{"formula": "tetragonal La2Pd4AlGe3", "sg": "P-4m2", "xc": "DFT-r2SCAN", "average Bader charge of La [e]": 1.60, "average Bader charge of Pd [e]": -1.06, "average Bader charge of Al [e]": 1.47, "average Bader charge of Ge [e]": -0.14}
{"formula": "triclinic Tl2Cu3(SeO3)6", "sg": "P-1", "xc": "r2SCAN+U", "average Bader charge of Tl [e]": 1.72, "average Bader charge of Cu [e]": 1.28, "average Bader charge of Se [e]": 2.07, "average Bader charge of O [e]": -1.10}
{"formula": "tetragonal LiCu2F6", "sg": "P42/mnm", "xc": "DFT-r2SCAN", "average Bader charge of Li [e]": 0.92, "average Bader charge of Cu [e]": 1.62, "average Bader charge of F [e]": -0.69}
{"formula": "tetragonal TmTiGe", "sg": "P4/nmm", "xc": "DFT-r2SCAN", "average Bader charge of Tm [e]": 1.44, "average Bader charge of Ti [e]": 0.74, "average Bader charge of Ge [e]": -2.18}
{"formula": "rhombohedral SrMgAu2", "sg": "R-3m", "xc": "DFT-r2SCAN", "average Bader charge of Sr [e]": 1.42, "average Bader charge of Mg [e]": 1.51, "average Bader charge of Au [e]": -1.47}
{"formula": "Sr2(CN2)Br2", "sg": "C2/m", "xc": "DFT-r2SCAN", "average Bader charge of Sr [e]": 1.62, "average Bader charge of C [e]": 1.72, "average Bader charge of N [e]": -1.67, "average Bader charge of Br [e]": -0.80}
{"formula": "monoclinic Li2Ba3V2O7Cl4", "sg": "C2/m", "xc": "DFT-r2SCAN", "average Bader charge of Li [e]": 0.90, "average Bader charge of Ba [e]": 1.65, "average Bader charge of V [e]": 2.24, "average Bader charge of O [e]": -1.13, "average Bader charge of Cl [e]": -0.84}
{"formula": "Mg3MnPd12", "sg": "P4/mmm", "xc": "DFT-r2SCAN", "average Bader charge of Mg [e]": 1.62, "average Bader charge of Mn [e]": 0.98, "average Bader charge of Pd [e]": -0.49}
{"formula": "monoclinic Rb3YAc2O6", "sg": "C2/m", "xc": "DFT-r2SCAN", "average Bader charge of Rb [e]": 0.80, "average Bader charge of Y [e]": 2.18, "average Bader charge of Ac [e]": 2.17, "average Bader charge of O [e]": -1.49}
{"formula": "monoclinic BaIr2SnSb", "sg": "P21/m", "xc": "DFT-r2SCAN", "average Bader charge of Ba [e]": 1.29, "average Bader charge of Ir [e]": -1.07, "average Bader charge of Sn [e]": 0.51, "average Bader charge of Sb [e]": 0.35}
{"formula": "tetragonal Rh4Zn3Ge", "sg": "P4/mmm", "xc": "DFT-r2SCAN", "average Bader charge of Rh [e]": -0.50, "average Bader charge of Zn [e]": 0.50, "average Bader charge of Ge [e]": 0.48}
{"formula": "tetragonal Mg4CdS5", "sg": "I-4m2", "xc": "DFT-r2SCAN", "average Bader charge of Mg [e]": 1.68, "average Bader charge of Cd [e]": 0.93, "average Bader charge of S [e]": -1.53}
{"formula": "hexagonal Cs3Al2F9", "sg": "P63/mmc", "xc": "DFT-r2SCAN", "average Bader charge of Cs [e]": 0.94, "average Bader charge of Al [e]": 2.63, "average Bader charge of F [e]": -0.90}
{"formula": "KPdSn", "sg": "C2/m", "xc": "DFT-r2SCAN", "average Bader charge of K [e]": 0.74, "average Bader charge of Pd [e]": -0.70, "average Bader charge of Sn [e]": -0.04}
{"formula": "monoclinic Ag3AsS3", "sg": "C2/c", "xc": "DFT-r2SCAN", "average Bader charge of Ag [e]": 0.42, "average Bader charge of As [e]": 0.81, "average Bader charge of S [e]": -0.69}
{"formula": "cubic Ta6AlSi", "sg": "Pm-3", "xc": "DFT-r2SCAN", "average Bader charge of Ta [e]": 0.17, "average Bader charge of Al [e]": 0.19, "average Bader charge of Si [e]": -1.22}
{"formula": "orthorhombic Y2WO6", "sg": "P212121", "xc": "DFT-r2SCAN", "average Bader charge of Y [e]": 2.29, "average Bader charge of W [e]": 3.13, "average Bader charge of O [e]": -1.28}
{"formula": "cubic ScCo4Ru", "sg": "F-43m", "xc": "DFT-r2SCAN", "average Bader charge of Sc [e]": 1.57, "average Bader charge of Co [e]": -0.25, "average Bader charge of Ru [e]": -0.56}
{"formula": "tetragonal MgRh2Sb", "sg": "P4/mmm", "xc": "DFT-r2SCAN", "average Bader charge of Mg [e]": 1.63, "average Bader charge of Rh [e]": -0.90, "average Bader charge of Sb [e]": 0.18}
{"formula": "orthorhombic BaMg10Al2", "sg": "Fmmm", "xc": "DFT-r2SCAN", "average Bader charge of Ba [e]": 0.99, "average Bader charge of Al [e]": -2.54}
{"formula": "In6Ga7", "sg": "R-3m", "xc": "DFT-r2SCAN", "average Bader charge of In [e]": 0.14, "average Bader charge of Ga [e]": -0.12}
{"formula": "BiCrO3", "sg": "R3c", "xc": "r2SCAN+U", "average Bader charge of Bi [e]": 1.95, "average Bader charge of Cr [e]": 1.87, "average Bader charge of O [e]": -1.27}
{"formula": "tetragonal Sr4AgZn", "sg": "P4/mmm", "xc": "DFT-r2SCAN", "average Bader charge of Sr [e]": 0.95, "average Bader charge of Ag [e]": -1.88, "average Bader charge of Zn [e]": -1.92}
{"formula": "rhombohedral Tl3Ce3FeSe8", "sg": "R-3m", "xc": "r2SCAN+rVV10", "average Bader charge of Tl [e]": 0.58, "average Bader charge of Ce [e]": 1.81, "average Bader charge of Fe [e]": 1.22, "average Bader charge of Se [e]": -1.05}
{"formula": "orthorhombic MnFe5Al6", "sg": "Cmmm", "xc": "DFT-r2SCAN", "average Bader charge of Mn [e]": -0.48, "average Bader charge of Fe [e]": -0.91, "average Bader charge of Al [e]": 0.84}
{"formula": "CaY3Au4", "sg": "R-3m", "xc": "DFT-r2SCAN", "average Bader charge of Ca [e]": 1.37, "average Bader charge of Y [e]": 1.74, "average Bader charge of Au [e]": -1.65}
{"formula": "monoclinic BaPd2Si2", "sg": "C2/m", "xc": "DFT-r2SCAN", "average Bader charge of Ba [e]": 1.35, "average Bader charge of Pd [e]": -0.83, "average Bader charge of Si [e]": 0.15}
{"formula": "monoclinic LiBa2Fe2N3", "sg": "C2/c", "xc": "DFT-r2SCAN", "average Bader charge of Li [e]": 0.86, "average Bader charge of Ba [e]": 1.34, "average Bader charge of Fe [e]": 0.69, "average Bader charge of N [e]": -1.64}
{"formula": "triclinic C15H19NO2", "sg": "P-1", "xc": "r2SCAN+rVV10", "average Bader charge of C [e]": 0.20, "average Bader charge of H [e]": 0.03, "average Bader charge of O [e]": -1.19, "average Bader charge of N [e]": -1.26}
{"formula": "orthorhombic Ni2IrS4", "sg": "Imma", "xc": "DFT-r2SCAN", "average Bader charge of Ni [e]": 0.67, "average Bader charge of Ir [e]": 0.63, "average Bader charge of S [e]": -0.49}
{"formula": "BaF3", "sg": "R-3m", "xc": "DFT-r2SCAN", "average Bader charge of Ba [e]": 1.75, "average Bader charge of F [e]": -0.58}
{"formula": "monoclinic Ce2EuSi2S8", "sg": "Cc", "xc": "DFT-r2SCAN", "average Bader charge of Ce [e]": 1.95, "average Bader charge of Eu [e]": 1.59, "average Bader charge of Si [e]": 2.71, "average Bader charge of S [e]": -1.36}